Relaxed structures from a DFT study of these cases:
- tetrakis(dimethylamido)hafnium adsorbed on a full inhibitor layer of butanethiol (bound by BuSH → C4H9S* + ½ H2; 6.1 per nm²) on bare W(110)
- the reaction Hf(NMe2)4 → C8H23HfN4* + H* (by C-H scission; Hf(NMe2)4 = tetrakis(dimethylamido)hafnium) at a full inhibitor layer of butanethiol (bound by BuSH → C4H9S* + ½ H2; 6.1 per nm²) on bare W(110)
- the reaction [C4H9S]* + Hf(NMe2)4 → NMe2* + [C4H9S]Hf(NMe2)3 (Hf(NMe2)4 = tetrakis(dimethylamido)hafnium) at a full inhibitor layer of butanethiol (bound by BuSH → C4H9S* + ½ H2; 6.1 per nm²) on bare W(110)
- the reaction Hf(NMe2)4 → Hf(NMe2)3* + NMe2* (Hf(NMe2)4 = tetrakis(dimethylamido)hafnium) at a full inhibitor layer of butanethiol (bound by BuSH → C4H9S* + ½ H2; 6.1 per nm²) on bare W(110)
- tetrakis(dimethylamido)hafnium adsorbed on a full inhibitor layer of butanethiol (bound by BuSH → C4H9S* + ½ H2; 6.1 per nm²), less one molecule per cell, on bare W(110)
- the reaction Hf(NMe2)4 → C8H23HfN4* + H* (by C-H scission; Hf(NMe2)4 = tetrakis(dimethylamido)hafnium) at a full inhibitor layer of butanethiol (bound by BuSH → C4H9S* + ½ H2; 6.1 per nm²), less one molecule per cell, on bare W(110)
- the reaction [C4H9S]* + Hf(NMe2)4 → NMe2* + [C4H9S]Hf(NMe2)3 (Hf(NMe2)4 = tetrakis(dimethylamido)hafnium) at a full inhibitor layer of butanethiol (bound by BuSH → C4H9S* + ½ H2; 6.1 per nm²), less one molecule per cell, on bare W(110)
- the reaction Hf(NMe2)4 → Hf(NMe2)3* + NMe2* (Hf(NMe2)4 = tetrakis(dimethylamido)hafnium) at a full inhibitor layer of butanethiol (bound by BuSH → C4H9S* + ½ H2; 6.1 per nm²), less one molecule per cell, on bare W(110)

They can include metastable forms and reference structures, such as a clean host or a free molecule. Learned potentials proposed many of the starting structures, and made any amorphous part.

A slab (C44H105HfN4S9W84), relaxed in r2SCAN+rVV10 with the first 42 atoms held:
247
Lattice="12.9382 0 0 -5.9863 11.47 0 0 0 35" pbc="T T F"
W 3.862 0.273 6
W 11.586 0.819 6
W 6.373 1.365 6
W 1.159 1.912 6
W 8.883 2.458 6
W 3.669 3.004 6
W -1.545 3.55 6
W 6.179 4.096 6
W 0.965 4.643 6
W 8.69 5.189 6
W 3.476 5.735 6
W -1.738 6.281 6
W 5.986 6.827 6
W 0.772 7.374 6
W 8.497 7.92 6
W 3.283 8.466 6
W -1.931 9.012 6
W 5.793 9.558 6
W 0.579 10.104 6
W -4.635 10.651 6
W 3.09 11.197 6
W 0 0 8.235
W 7.724 0.546 8.235
W 2.51 1.092 8.235
W 10.235 1.639 8.235
W 5.021 2.185 8.235
W -0.193 2.731 8.235
W 7.531 3.277 8.235
W 2.317 3.823 8.235
W 10.042 4.37 8.235
W 4.828 4.916 8.235
W -0.386 5.462 8.235
W 7.338 6.008 8.235
W 2.124 6.554 8.235
W -3.09 7.101 8.235
W 4.635 7.647 8.235
W -0.579 8.193 8.235
W 7.145 8.739 8.235
W 1.931 9.285 8.235
W -3.283 9.832 8.235
W 4.441 10.378 8.235
W -0.772 10.924 8.235
W 3.858 0.274 10.446
W 6.375 1.355 10.447
W 8.874 2.468 10.444
W -4.624 10.646 10.449
W 11.585 0.825 10.489
W 1.161 1.893 10.476
W 3.665 3.001 10.463
W -1.536 3.551 10.504
W 6.165 4.1 10.452
W 0.963 4.633 10.484
W 8.694 5.185 10.462
W 3.472 5.754 10.489
W -1.737 6.283 10.482
W 5.987 6.835 10.478
W 0.759 7.36 10.477
W 8.491 7.915 10.459
W 3.279 8.454 10.478
W -1.93 9.005 10.454
W 5.793 9.563 10.492
W 0.581 10.097 10.462
W 3.1 11.207 10.482
W 7.713 0.554 12.615
W 2.52 1.096 12.63
W 5.017 2.17 12.647
W 7.519 3.257 12.629
W 2.346 3.8 12.65
W 10.017 4.377 12.629
W 4.856 4.905 12.611
W -0.581 8.205 12.627
W 7.146 8.738 12.619
W -3.285 9.825 12.626
W 4.395 10.299 12.627
W -0.795 10.928 12.636
W 10.19 1.644 12.729
W -0.141 2.749 12.674
W 7.329 6 12.662
W 2.104 6.553 12.677
W -3.093 7.09 12.652
W 1.887 9.297 12.653
W -5.953 11.444 12.746
W -0.39 5.449 12.804
W 4.618 7.62 12.811
S 11.228 0.235 14.391
S 9.014 3.127 14.537
S 4.151 3.463 14.513
S -1.544 7.036 14.538
S 0.771 10.673 14.475
S -4.165 11.104 14.522
S 6.601 7.352 14.565
S -0.543 3.881 14.755
S 3.254 6.852 14.786
H 3.251 9.166 15.456
H 3.652 0.663 15.71
H 6.586 1.238 15.744
H 6.161 3.982 15.71
H 8.55 8.204 15.722
H 1.686 3.992 15.784
H 1.716 8.37 15.817
C 7.123 0.306 15.949
H 8.196 0.514 15.926
H 2.152 1.587 15.925
H 8.491 5.03 15.89
H 4.932 5.253 15.945
C 2.8 8.269 15.888
H -1.855 9.001 15.892
C 2.588 0.585 15.952
C 5.112 4.176 15.957
C 9.212 4.223 16.044
H 10.224 4.628 15.999
C 7.489 8.19 15.985
H 7.123 9.221 15.994
C 0.674 4.251 16.105
C -1.271 8.09 16.055
H -0.213 8.357 16.062
H -0.299 0.581 16.246
C 11.551 0.608 16.169
H 0.634 5.336 16.243
H 11.222 1.642 16.288
H 5.23 10.108 16.965
H 3.823 11.15 17.03
H 0.459 2.439 17.246
H -3.22 10.333 17.222
H -0.38 10.919 17.206
C 0.7 11.11 17.239
C 4.91 11.138 17.157
H 4.93 2.482 17.267
H 9.596 2.53 17.31
H 7.932 3.065 17.324
C 8.966 3.428 17.311
C 4.676 3.548 17.263
H 3.583 3.6 17.341
H -1.146 6.367 17.328
H 7.692 6.496 17.288
H -2.74 7.091 17.268
H 6.119 7.243 17.332
C -1.67 7.332 17.305
C 7.189 7.468 17.284
C 3.229 8.057 17.325
H 1.179 10.128 17.325
C -3.652 11.34 17.264
C 0.222 3.503 17.353
H -0.873 3.556 17.42
H 4.314 7.915 17.375
H -4.729 11.194 17.406
H 2.826 5.961 17.565
H 1.45 6.993 17.875
H 3.026 8.985 17.877
C 2.533 6.906 18.033
H 3.984 0.725 18.352
H 6.539 1.448 18.401
H 6.389 4.222 18.383
H 5.022 5.306 18.44
C 7.032 0.472 18.47
C 2.898 0.628 18.462
H 8.107 0.685 18.47
H 2.507 1.651 18.457
C 5.297 4.246 18.469
C 7.579 8.267 18.524
H -4.28 8.453 18.528
H 7.107 9.255 18.471
C 11.26 0.076 18.585
H 1.896 3.989 18.628
C 9.255 4.233 18.576
H 10.304 4.55 18.569
H 8.667 5.157 18.56
C -1.353 8.101 18.585
H -0.282 8.336 18.61
H -1.868 9.067 18.566
H 12.351 0.071 18.688
H 10.956 1.117 18.746
C 0.802 4.01 18.668
H 0.528 5.063 18.802
C 2.836 6.884 19.524
H 4.952 9.611 19.515
H 3.563 10.69 19.611
H 0.56 2.134 19.728
H 3.915 6.878 19.705
C 4.654 10.653 19.651
C 4.868 3.64 19.8
H -2.809 7.095 19.849
C -1.74 7.322 19.835
H 6.085 7.372 19.813
C 7.16 7.573 19.813
H -2.978 10.424 19.839
H -0.42 11.082 19.827
C 0.658 11.259 19.774
C -3.41 11.426 19.789
H 9.553 2.549 19.916
H 5.16 2.589 19.871
C 0.308 3.19 19.852
H 7.901 3.162 19.894
H -0.78 3.258 19.947
C 8.952 3.461 19.854
H 3.781 3.685 19.919
H -1.205 6.369 19.873
H 7.668 6.612 19.937
H 1.152 10.287 19.87
H -4.49 11.318 19.929
H 2.418 6.004 20.015
H 2.429 7.77 20.022
H 6.928 0.393 20.639
H 2.966 0.529 20.634
H 5.316 4.17 20.643
H 9.164 4.06 20.742
H 7.384 8.183 20.69
H 4.961 10.962 20.652
H 0.743 3.529 20.794
H -1.508 7.866 20.753
H 0.647 5.914 21.421
H -1.637 4.985 21.698
H -3.699 9.096 21.675
H 0.015 9.011 22.108
H -2.335 9.923 22.435
C 0.739 5.926 22.517
C -3.272 9.4 22.642
H 1.575 9.558 22.727
H 0.188 10.665 22.711
C -1.464 5.022 22.784
H 1.231 4.985 22.809
H 1.407 6.748 22.788
H 8.191 7.147 22.896
C 0.487 9.622 22.89
H -1.086 4.033 23.087
H -3.966 10.132 23.085
N -0.547 6.079 23.155
H -2.438 5.162 23.266
N -3.054 8.268 23.513
C 8.648 7.575 23.802
Hf -1.243 7.649 24.243
N 0.107 9.16 24.208
H 7.901 8.248 24.253
H 8.817 6.757 24.508
H 1.841 9.844 25.204
H 0.488 10.985 25.21
C 0.745 9.916 25.261
H -0.867 5.018 26.05
N -1.58 6.981 26.128
H 0.437 9.541 26.239
H -2.428 8.87 26.505
C -1.365 5.694 26.748
C -2.252 7.914 27.012
H -2.313 5.229 27.059
H -3.232 7.536 27.341
H -0.737 5.776 27.647
H -1.658 8.124 27.913

A slab (C40H96HfN4S8W84), relaxed in r2SCAN+rVV10 with the first 42 atoms held:
233
Lattice="12.9382 0 0 -5.9863 11.47 0 0 0 35" pbc="T T F"
W 3.862 0.273 6
W 11.586 0.819 6
W 6.373 1.365 6
W 1.159 1.912 6
W 8.883 2.458 6
W 3.669 3.004 6
W -1.545 3.55 6
W 6.179 4.096 6
W 0.965 4.643 6
W 8.69 5.189 6
W 3.476 5.735 6
W -1.738 6.281 6
W 5.986 6.827 6
W 0.772 7.374 6
W 8.497 7.92 6
W 3.283 8.466 6
W -1.931 9.012 6
W 5.793 9.558 6
W 0.579 10.104 6
W -4.635 10.651 6
W 3.09 11.197 6
W 0 0 8.235
W 7.724 0.546 8.235
W 2.51 1.092 8.235
W 10.235 1.639 8.235
W 5.021 2.185 8.235
W -0.193 2.731 8.235
W 7.531 3.277 8.235
W 2.317 3.823 8.235
W 10.042 4.37 8.235
W 4.828 4.916 8.235
W -0.386 5.462 8.235
W 7.338 6.008 8.235
W 2.124 6.554 8.235
W -3.09 7.101 8.235
W 4.635 7.647 8.235
W -0.579 8.193 8.235
W 7.145 8.739 8.235
W 1.931 9.285 8.235
W -3.283 9.832 8.235
W 4.441 10.378 8.235
W -0.772 10.924 8.235
W 3.858 0.274 10.455
W 11.584 0.816 10.485
W 6.376 1.357 10.458
W 1.168 1.913 10.489
W 8.883 2.465 10.465
W 3.683 3.003 10.457
W -1.548 3.559 10.49
W 6.171 4.102 10.46
W 0.958 4.629 10.48
W 8.692 5.186 10.456
W 3.465 5.728 10.497
W -1.746 6.293 10.457
W 5.983 6.827 10.467
W 0.771 7.36 10.497
W 8.487 7.919 10.457
W 3.279 8.459 10.456
W -1.922 9.007 10.459
W 5.799 9.567 10.485
W 0.58 10.101 10.467
W -4.628 10.653 10.465
W 3.095 11.206 10.485
W 7.712 0.556 12.614
W 2.516 1.086 12.619
W 5.018 2.172 12.644
W -0.224 2.68 12.61
W 7.515 3.27 12.643
W 10.031 4.371 12.622
W 4.827 4.929 12.645
W 2.164 6.619 12.619
W -3.101 7.093 12.642
W -0.569 8.197 12.645
W 7.159 8.733 12.614
W -3.281 9.814 12.642
W 4.414 10.331 12.622
W 7.336 5.997 12.651
W 4.633 7.625 12.692
W 1.913 9.273 12.692
W -0.781 10.917 12.651
W 10.21 1.63 12.772
W 2.337 3.805 12.771
W -0.413 5.47 12.77
W 6.956 11.443 12.773
S 0.585 4.016 14.42
S 11.175 0.135 14.504
S 9.06 3.145 14.542
S 4.126 3.468 14.523
S -1.544 6.89 14.521
S 6.384 7.281 14.494
S 0.798 10.668 14.491
S -4.108 11.125 14.541
H 3.811 0.48 15.73
H 6.658 1.275 15.699
H 8.29 8.113 15.705
H 5.886 4.548 15.775
H 8.851 5.207 15.78
H -1.326 8.946 15.775
H 3.139 9.86 15.806
C 7.163 0.335 15.942
H 8.241 0.513 15.937
C 7.221 8.165 15.932
H 4.617 8.963 15.859
H 6.913 9.212 15.886
C 2.744 0.505 15.972
H 2.416 1.548 15.967
C 9.393 4.282 15.999
C 4.821 4.414 15.99
H 10.464 4.502 15.992
H 4.335 5.393 15.979
C -1.004 7.924 15.991
H 0.09 7.894 15.99
C 0.639 4.128 16.27
C 4.858 11.055 16.271
C 4.074 9.765 16.367
H 1.701 4.178 16.522
H 0.172 5.086 16.513
H 0.401 2.02 16.61
H -1.101 2.911 16.599
H 10.319 0.43 16.728
H 5.848 10.984 16.73
C -0.059 2.96 16.935
H 5.025 2.644 17.181
H 7.863 3.418 17.225
H -2.703 7.436 17.205
C 6.859 7.511 17.249
H -3.191 10.237 17.227
H -0.394 11.068 17.2
C 0.695 11.188 17.238
C 4.576 3.642 17.269
C 8.942 3.607 17.278
H 7.228 6.479 17.258
C -1.609 7.378 17.268
H 5.769 7.441 17.339
H 2.067 8.142 17.283
H 1.104 10.176 17.34
H -4.674 11.16 17.346
C -3.584 11.261 17.264
H 9.413 2.618 17.353
H 3.5 3.472 17.401
H -1.375 6.31 17.364
H 3.554 7.233 17.485
C 3.772 9.371 17.808
C 2.977 8.072 17.885
H 3.211 10.176 18.295
H 4.012 0.657 18.4
H 6.645 1.55 18.368
H 6.207 4.484 18.39
H 8.831 5.413 18.449
C 7.416 8.274 18.447
H 8.507 8.328 18.369
H -1.325 9.178 18.419
H 4.707 9.274 18.374
H 7.065 9.312 18.403
C 2.931 0.514 18.498
C 7.071 0.545 18.459
H 8.159 0.687 18.463
H 2.501 1.52 18.532
C -0.006 3.068 18.457
C 5.125 4.35 18.503
C 9.276 4.415 18.528
C -1.113 8.107 18.512
H 10.358 4.577 18.565
H 4.704 5.36 18.557
H -0.021 8.022 18.566
H 11.198 1.825 18.836
H 1.04 3.131 18.782
H -0.472 4.008 18.774
H -0.214 0.947 18.852
H 2.686 7.831 18.912
C -0.691 1.889 19.136
H 5.201 2.57 19.748
C 4.821 3.594 19.79
H 7.733 3.592 19.819
C 8.815 3.739 19.814
C -1.728 7.565 19.795
H -2.809 7.726 19.821
C 7.014 7.656 19.779
H -2.917 10.249 19.796
C -3.367 11.246 19.793
H -0.441 11.263 19.813
C 0.646 11.374 19.768
H 9.278 2.755 19.929
H 1.654 5.804 19.86
H -1.562 6.487 19.88
H 7.351 6.618 19.855
H 5.926 7.656 19.891
H 1.08 10.376 19.885
H -4.445 11.118 19.925
H 3.742 3.537 19.962
H -0.657 1.969 20.224
H 3.973 6.513 20.496
H 6.944 0.498 20.631
H 7.436 8.208 20.623
H 3.602 9.348 20.557
H 3.001 0.316 20.663
H 5.271 4.082 20.657
H 9.077 4.334 20.693
H -1.285 8.043 20.672
H 3.403 11.101 20.67
C 1.427 5.816 20.939
H 0.363 6.028 21.052
C 3.665 10.196 21.241
H 1.616 4.8 21.319
C 3.635 6.537 21.543
H 4.718 10.305 21.549
N 2.214 6.805 21.639
H 3.908 5.574 21.998
H 4.219 7.32 22.046
H -1.832 9.836 22.078
N 2.79 10.003 22.373
H -0.374 10.773 22.441
H 8.528 0.587 22.815
H -1.847 7.366 22.778
C -1.011 9.962 22.8
Hf 1.742 8.334 22.892
N -0.243 8.749 22.951
C 2.854 11.118 23.296
C -1.039 7.651 23.468
H -0.417 6.76 23.626
H 3.871 11.272 23.687
H -1.466 10.275 23.752
H 2.194 10.955 24.156
H 3.847 6.602 24.353
H -1.499 7.899 24.436
N 2.225 7.856 24.824
C 3.328 7.011 25.224
H 0.683 9.008 25.667
H 2.989 6.159 25.833
H 4.07 7.562 25.824
C 1.535 8.397 25.975
H 1.152 7.598 26.63
H 2.195 9.027 26.592

A slab (C40H96HfN4S8W84), relaxed in r2SCAN+rVV10 with the first 42 atoms held:
233
Lattice="12.9382 0 0 -5.9863 11.47 0 0 0 35" pbc="T T F"
W 3.862 0.273 6
W 11.586 0.819 6
W 6.373 1.365 6
W 1.159 1.912 6
W 8.883 2.458 6
W 3.669 3.004 6
W -1.545 3.55 6
W 6.179 4.096 6
W 0.965 4.643 6
W 8.69 5.189 6
W 3.476 5.735 6
W -1.738 6.281 6
W 5.986 6.827 6
W 0.772 7.374 6
W 8.497 7.92 6
W 3.283 8.466 6
W -1.931 9.012 6
W 5.793 9.558 6
W 0.579 10.104 6
W -4.635 10.651 6
W 3.09 11.197 6
W 0 0 8.235
W 7.724 0.546 8.235
W 2.51 1.092 8.235
W 10.235 1.639 8.235
W 5.021 2.185 8.235
W -0.193 2.731 8.235
W 7.531 3.277 8.235
W 2.317 3.823 8.235
W 10.042 4.37 8.235
W 4.828 4.916 8.235
W -0.386 5.462 8.235
W 7.338 6.008 8.235
W 2.124 6.554 8.235
W -3.09 7.101 8.235
W 4.635 7.647 8.235
W -0.579 8.193 8.235
W 7.145 8.739 8.235
W 1.931 9.285 8.235
W -3.283 9.832 8.235
W 4.441 10.378 8.235
W -0.772 10.924 8.235
W 3.857 0.275 10.454
W 11.584 0.814 10.486
W 6.376 1.357 10.459
W 1.168 1.913 10.49
W 8.883 2.465 10.464
W 3.682 3.002 10.456
W -1.548 3.559 10.491
W 6.171 4.102 10.459
W 0.958 4.629 10.48
W 8.693 5.185 10.455
W 3.465 5.728 10.496
W -1.746 6.291 10.456
W 5.982 6.825 10.465
W 0.77 7.36 10.497
W 8.487 7.919 10.459
W 3.278 8.459 10.452
W -1.922 9.007 10.459
W 5.801 9.566 10.486
W 0.579 10.1 10.465
W -4.628 10.653 10.463
W 3.094 11.207 10.486
W 7.71 0.552 12.617
W 2.513 1.084 12.621
W 5.017 2.17 12.643
W -0.226 2.677 12.605
W 7.511 3.271 12.641
W 10.031 4.367 12.624
W 4.827 4.93 12.646
W 7.337 5.995 12.648
W 2.164 6.621 12.615
W -3.103 7.092 12.641
W -0.567 8.198 12.647
W 7.157 8.729 12.617
W -3.28 9.812 12.641
W 4.412 10.328 12.62
W -0.785 10.917 12.647
W 4.632 7.626 12.689
W 1.914 9.272 12.688
W 10.206 1.63 12.772
W 2.339 3.803 12.77
W -0.416 5.472 12.77
W 6.958 11.441 12.769
S 0.585 4.016 14.409
S 11.179 0.135 14.5
S 9.049 3.125 14.54
S 4.12 3.462 14.522
S -1.544 6.882 14.518
S 6.373 7.262 14.493
S 0.786 10.646 14.489
S -4.11 11.11 14.543
H 3.816 0.464 15.722
H 6.644 1.253 15.694
H 8.282 8.096 15.693
H 5.866 4.556 15.781
H 8.852 5.186 15.782
H -1.288 8.923 15.791
H 3.145 9.862 15.816
C 7.154 0.315 15.935
H 8.231 0.497 15.927
C 7.214 8.148 15.924
H 4.622 8.964 15.869
H 6.906 9.195 15.88
C 2.75 0.489 15.969
H 2.423 1.532 15.967
C 9.392 4.258 15.996
C 4.803 4.409 15.994
H 10.463 4.473 15.988
H 4.305 5.382 15.988
H 0.099 7.833 16.009
C -0.993 7.891 16.001
C 0.643 4.139 16.256
C 4.866 11.061 16.267
C 4.082 9.772 16.373
H 1.705 4.201 16.507
H 0.165 5.092 16.496
H 0.427 2.029 16.605
H -1.083 2.905 16.595
H 10.327 0.437 16.722
H 5.858 10.992 16.724
C -0.041 2.966 16.928
H 5.023 2.635 17.177
H 7.86 3.398 17.226
H -2.715 7.444 17.199
C 6.858 7.495 17.244
H -3.171 10.224 17.229
H -0.398 11.041 17.198
C 0.692 11.166 17.233
H 9.407 2.591 17.349
C 4.568 3.629 17.271
C 8.941 3.582 17.276
H 7.228 6.462 17.251
C -1.624 7.352 17.269
H 5.769 7.426 17.341
H 2.082 8.155 17.313
H 1.107 10.157 17.336
H -4.662 11.136 17.345
C -3.573 11.246 17.262
H 3.494 3.453 17.409
H -1.422 6.277 17.358
H 3.566 7.247 17.541
C 3.788 9.391 17.82
C 2.99 8.096 17.92
H 3.234 10.203 18.304
H 4.017 0.659 18.397
H 6.63 1.529 18.363
C 0.017 3.082 18.45
H 6.202 4.476 18.384
H 8.841 5.389 18.447
C 7.425 8.257 18.438
H 8.515 8.311 18.352
H -1.29 9.134 18.435
H 4.727 9.297 18.38
H 7.074 9.295 18.399
C 2.937 0.503 18.496
C 7.064 0.527 18.453
H 8.15 0.679 18.456
H 2.496 1.505 18.532
C 5.122 4.337 18.503
C 9.279 4.387 18.527
C -1.115 8.056 18.522
H 10.362 4.541 18.564
H 4.697 5.345 18.562
H -0.026 7.935 18.584
H 11.23 1.831 18.847
H 1.063 3.155 18.769
H -0.454 4.022 18.761
H -0.175 0.964 18.864
H 2.693 7.88 18.951
C -0.658 1.905 19.141
H 5.212 2.554 19.743
H 1.743 5.797 19.712
C 4.829 3.577 19.79
H 7.732 3.567 19.814
C 8.814 3.714 19.813
H 7.366 6.597 19.841
C -1.758 7.526 19.796
C 7.034 7.637 19.773
H -2.832 7.73 19.818
H -2.891 10.238 19.79
C -3.35 11.231 19.79
H -0.44 11.228 19.805
C 0.645 11.351 19.761
H 9.277 2.731 19.931
H -1.637 6.441 19.871
H 5.947 7.643 19.897
H 1.09 10.359 19.879
H -4.426 11.093 19.925
H 3.752 3.517 19.97
H -0.618 1.995 20.229
H 4.008 6.572 20.498
H 6.934 0.48 20.625
H 7.468 8.184 20.614
H 3.677 9.361 20.615
H 3.016 0.302 20.66
H 5.284 4.064 20.655
H 9.072 4.312 20.69
H -1.302 7.977 20.68
H 3.384 11.099 20.737
C 1.45 5.775 20.774
H 0.378 5.968 20.828
H 1.632 4.751 21.136
C 3.657 10.201 21.312
C 3.607 6.522 21.52
N 2.176 6.751 21.551
H 4.683 10.357 21.684
H 3.878 5.539 21.933
H 4.142 7.282 22.11
H -1.828 9.82 22.058
N 2.726 9.949 22.387
H -0.326 10.698 22.385
H 8.342 0.511 22.848
H -1.962 7.395 22.791
Hf 1.708 8.243 22.843
C -0.991 9.921 22.766
N -0.276 8.677 22.928
C 2.688 11.048 23.329
C -1.124 7.629 23.465
H -0.555 6.705 23.614
H -1.419 10.27 23.719
H 3.673 11.242 23.779
H 1.99 10.839 24.147
H 3.465 6.064 24.277
H -1.553 7.91 24.439
N 2.165 7.645 24.747
C 3.062 6.586 25.148
H 0.889 9.088 25.591
H 3.913 6.966 25.733
H 2.551 5.837 25.773
C 1.61 8.325 25.899
H 2.386 8.821 26.502
H 1.081 7.626 26.564

A slab (C32H72S8W84), relaxed in r2SCAN+rVV10 with the first 42 atoms held:
196
Lattice="12.9382 0 0 -5.9863 11.47 0 0 0 27.5" pbc="T T F"
W 3.862 0.273 6
W 11.586 0.819 6
W 6.373 1.365 6
W 1.159 1.912 6
W 8.883 2.458 6
W 3.669 3.004 6
W -1.545 3.55 6
W 6.179 4.096 6
W 0.965 4.643 6
W 8.69 5.189 6
W 3.476 5.735 6
W -1.738 6.281 6
W 5.986 6.827 6
W 0.772 7.374 6
W 8.497 7.92 6
W 3.283 8.466 6
W -1.931 9.012 6
W 5.793 9.558 6
W 0.579 10.104 6
W -4.635 10.651 6
W 3.09 11.197 6
W 0 0 8.235
W 7.724 0.546 8.235
W 2.51 1.092 8.235
W 10.235 1.639 8.235
W 5.021 2.185 8.235
W -0.193 2.731 8.235
W 7.531 3.277 8.235
W 2.317 3.823 8.235
W 10.042 4.37 8.235
W 4.828 4.916 8.235
W -0.386 5.462 8.235
W 7.338 6.008 8.235
W 2.124 6.554 8.235
W -3.09 7.101 8.235
W 4.635 7.647 8.235
W -0.579 8.193 8.235
W 7.145 8.739 8.235
W 1.931 9.285 8.235
W -3.283 9.832 8.235
W 4.441 10.378 8.235
W -0.772 10.924 8.235
W 8.873 2.475 10.445
W 3.86 0.273 10.457
W 11.582 0.825 10.473
W 6.374 1.356 10.457
W 1.156 1.895 10.489
W 3.667 3.004 10.474
W -1.531 3.565 10.49
W 6.165 4.097 10.462
W 0.949 4.627 10.471
W 8.697 5.182 10.458
W 3.466 5.74 10.482
W -1.742 6.287 10.48
W 5.982 6.828 10.465
W 0.769 7.361 10.492
W 8.486 7.917 10.459
W 3.277 8.468 10.457
W -1.924 9.003 10.46
W 5.8 9.571 10.493
W 0.583 10.097 10.471
W -4.625 10.647 10.461
W 3.092 11.197 10.475
W 7.731 0.558 12.615
W 2.526 1.086 12.632
W 10.239 1.638 12.62
W 4.832 4.913 12.643
W 7.326 5.996 12.636
W 2.146 6.583 12.607
W -0.563 8.181 12.644
W 7.143 8.721 12.629
W -3.275 9.806 12.625
W 4.417 10.321 12.647
W 5.033 2.166 12.651
W -0.176 2.738 12.686
W 7.538 3.258 12.662
W 2.337 3.802 12.658
W 10.021 4.364 12.673
W -3.103 7.09 12.655
W 4.619 7.631 12.684
W 1.921 9.273 12.695
W -0.772 10.913 12.658
W -0.38 5.435 12.792
W -5.967 11.456 12.774
S 11.148 0.333 14.407
S 3.991 3.467 14.473
S -1.546 6.943 14.54
S 6.315 7.234 14.47
S 0.801 10.711 14.5
S -4.208 11.07 14.501
S 8.91 3.417 14.683
S 0.303 4.02 14.721
H 6.453 1.296 15.676
H 11.357 2.953 15.845
H 7.704 5.233 15.765
H -1.602 9.014 15.776
H 7.006 9.127 15.845
H 3.484 0.603 15.856
H 1.988 1.564 15.905
H 4.175 5.418 15.885
H 8.147 7.771 15.909
C 7.005 0.395 15.966
C 2.398 0.554 15.984
H 8.065 0.649 16.025
C 4.547 4.397 16
H 5.639 4.404 15.954
C 8.579 4.646 16.047
C 7.089 8.044 15.972
C -1.117 8.057 15.993
H -0.034 8.193 15.964
C -0.905 3.762 16.115
H 9.439 5.318 16.098
H 3.64 10.117 16.147
H -1.485 4.685 16.177
C 10.892 0.368 16.252
H 10.15 1.162 16.388
H 11.843 0.698 16.675
H 5.255 9.79 16.728
C 4.435 10.506 16.794
H -0.537 10.912 17.096
H 4.332 2.668 17.246
H 2.928 3.718 17.23
C 4.023 3.72 17.25
H -2.67 7.248 17.237
C 6.429 7.551 17.244
H 5.369 7.83 17.248
H -3.667 10.264 17.21
C 0.499 11.238 17.243
H 0.423 2.563 17.312
H 7.439 3.314 17.288
C 8.388 3.862 17.335
H 6.445 6.456 17.261
C -1.59 7.438 17.293
H -5.09 11.282 17.33
C -3.994 11.311 17.259
H 9.169 3.094 17.4
C -0.144 3.499 17.4
H -1.11 6.461 17.43
H 0.602 4.29 17.55
H 1.075 10.333 17.466
C 3.93 10.6 18.235
H 5.863 1.559 18.262
H 3.06 11.261 18.258
H 3.66 0.525 18.424
C 6.558 0.728 18.43
H 7.191 9.192 18.397
H -1.784 9.284 18.378
C 2.567 0.503 18.505
H 7.552 1.186 18.469
H 2.251 1.551 18.539
H 11.12 2.662 18.457
C 4.521 4.396 18.523
H 5.617 4.413 18.511
H 4.203 5.445 18.524
H 8.156 7.745 18.506
C 7.12 8.104 18.485
C -1.291 8.314 18.505
H -0.217 8.525 18.541
H 3.568 9.61 18.537
C -1.057 3.432 18.619
C 8.436 4.71 18.6
H 9.378 5.27 18.622
H 7.644 5.461 18.571
H -1.604 4.377 18.707
H 11.279 0.64 19.009
C 4.957 11.099 19.243
H 5.838 10.457 19.265
C 6.258 0.054 19.762
H 4.382 2.669 19.831
H 2.943 3.685 19.833
C 4.035 3.705 19.791
H -2.814 7.489 19.817
C -1.736 7.676 19.814
C 6.411 7.733 19.781
H 5.384 8.108 19.783
H -3.504 10.223 19.789
H -0.723 11.069 19.765
C -3.831 11.267 19.79
H 0.246 2.209 19.851
H 9.085 3.118 19.924
C -0.302 3.153 19.911
H 7.337 3.352 19.887
C 8.298 3.875 19.866
H 6.363 6.649 19.911
H -4.918 11.269 19.907
H -1.236 6.716 19.97
H 0.994 10.729 19.964
H 0.426 3.944 20.114
H 4.539 11.121 20.252
H 6.303 0.766 20.589
H 2.586 0.282 20.668
H 4.397 4.214 20.687
H 6.921 8.152 20.651
H -1.507 8.315 20.669
H -0.977 3.093 20.767
H 8.361 4.493 20.765
